We ran r²SCAN on Ba₃CaMgSi₂N₆ [No. 43] and found that its volume per atom is 16.7 Å^3/atom.
We ran HSE on LiTa(BO3)2 [R-3] and found that its volume per atom is 10.0 Å^3/atom.
When Al₃UMo₄O₂₀ [No. 1] is calculated with r²SCAN+U, the volume per atom is 14.9 Å^3/atom.
When Ga2N [R3m] is calculated with r²SCAN, the volume per atom is 13.6 Å^3/atom.
We ran r²SCAN on Zr2SiN4 [Fd-3m] and found that its volume per atom is 11.8 Å^3/atom.
When Bi₃Al₃W₂Se₁₃ [No. 149] (nonmagnetic calculation) is calculated with HSE06+D3, the volume per atom is 24.4 Å^3/atom.
We ran r²SCAN+rVV10 on Sr₄AsTe₂Br [No. 139] and found that its volume per atom is 34.9 Å^3/atom.
When FeCoSn₂ [No. 10] is calculated with r²SCAN, the volume per atom is 17.7 Å^3/atom.
When Hf26Nb2Mo4C19N13 [Pmmm] is calculated with r²SCAN, the volume per atom is 11.8 Å^3/atom.
We ran r²SCAN on CaLaGe₃ [No. 69] and found that its volume per atom is 26.0 Å^3/atom.
When B₅O₆Br₃ [No. 167] is calculated with HSE, the volume per atom is 18.9 Å^3/atom.
We ran r²SCAN on Ni₂CuGa [No. 139] and found that its volume per atom is 11.3 Å^3/atom.